Computed values

Calculations on MgCu2SiSeTe3 in Cm (biaxial ε∥ = +0.75%, (001) plane) with HISS yield a calculated E_gap of 2.0 eV.
With GW (G0W0 from r²SCAN), we obtain for ε-In2S3 a calculated Eg^dir of 1.635 eV. When In2S3 (β, I41/amd) is measured, the smallest direct gap is 2.03 eV (300 K, optical).
Calculations on the Pd-Cd compound Pd3Cd in Pmm2 with PET-OMAD-S (machine-learned potential) yield a heat of formation of -0.2 eV/atom.
Calculations on ZrPtGa in P63/mmc with hybrid DFT (HSE06) yield a lowest q = 0 optical phonon frequency ν_opt (minus sign if imaginary) of 45.87 cm⁻¹.
With DFT (PBEsol), we obtain for Li3Nb2VCo3Al3 in Imm2 (remark: doubtful) a me* of 0.37 m₀.
Calculations on AgGaBr4 in C2 with DFT (r2SCAN) yield a lattice parameter a of 8.609 Å, a cell length b of 10.79 Å, a lattice parameter c of 6.088 Å, a mass per unit volume of 4.130 g/cm3, a mean NN distance of 2.407 Å and an Ag–neighbour distance averaged over the 4 closest atoms of 2.709 Å.
With SevenNet-0+D3(BJ) (machine-learned potential), we obtain for the lithium silver fluoride LiAg4F5 in I4/m (remark: without LO-TO splitting) a highest phonon wavenumber at q = 0 (without LO–TO splitting) of 339 cm⁻¹.
Calculations on the sodium calcium tin chloride Na2CaSnCl6 in R3 with hybrid DFT (HSE06) (remark: without LO-TO splitting) yield a highest phonon wavenumber at q = 0 (without LO–TO splitting) of 229 cm⁻¹.
With hybrid DFT (HSE06), we obtain for LaY2Tl3S3TeSe2 in Cm a volume per atom of 30 Å^3/atom.
Calculations on the lithium calcium oxide Li2CaO2 in P-3m1 with hybrid DFT (HSE06) yield a calculated Eg^dir of 6.553 eV.
Calculations on the Sc-Ni-Ru-Ir compound Sc6NiRu2Ir3 in C2/m (ε_[010] = +3%, uniaxial) with DFT (r2SCAN) yield a volume per atom of 17 Å^3/atom.
With hybrid DFT (HSE06), we obtain for the francium silver chloride Fr2AgCl5 in P4/mmm (remark: doubtful: it relaxed to a cell whose proportions differ from the given one's by over 8%) a calculated Eg^dir of 0.686 eV, an isotropic shear modulus μ (Hill approximation) of 4.24 GPa, an isotropic Young's modulus in the Voigt–Reuss–Hill (VRH) scheme of 11.10 GPa, a second-order elastic constant C11 of 20.97 GPa, a second-order elastic constant C12 of 2.18 GPa and a second-order elastic constant C13 of 4.29 GPa.